Stillinger-Weber (force field) predicts that monoclinic ordered Hg0.75Cd0.25Se0.375S0.125Te0.5 (Pm, #6) has a shear modulus (Hill average) of 18.27 GPa, a Young's modulus (Hill average) of 48.53 GPa, a highest zone-centre vibration of the computed cell of 335.6 cm⁻¹, an energy of mixing from Hg3CdSe2Te2 and Hg3CdS2Te2 in the R3m structure of 2.707 meV/atom, a Poisson's ratio (Hill average) of 0.328 and a longitudinal speed of sound in a polycrystal of 3.076 km/s.